Q: What does r2SCAN+rVV10 give for the (1 0 -1) Bi3AsS6 surface (space group P2_1/m) (S-terminated, with Bi beneath)?
A: The outward displacement of the outermost S atoms relative to the slab centre is -0.04 Å.

Q: What does r2SCAN give for the (1 0 0) YScO2S surface (space group P4mm) (terminated by a half layer of ScOS, with YO beneath)?
A: The outward displacement of the outermost Sc atoms relative to the slab centre is -0.10 Å, the outward displacement of the outermost O atoms relative to the slab centre is -0.04 Å and the outward displacement of the outermost S atoms relative to the slab centre is -0.33 Å.

Task: estimate the r2SCAN+rVV10 result for the (02-21) surface of RhTe6Br3 (space group R-3c) (ending in 2 Te over Te).
Answer: outward displacement of the outermost Te atoms relative to the slab centre -0.07 Å

Q: What does r2SCAN give for the (01-12) Rb2LiGaF6 surface (space group R-3m) (Rb-terminated, with F beneath)?
A: The outward displacement of the outermost Rb atoms relative to the slab centre is -0.20 Å.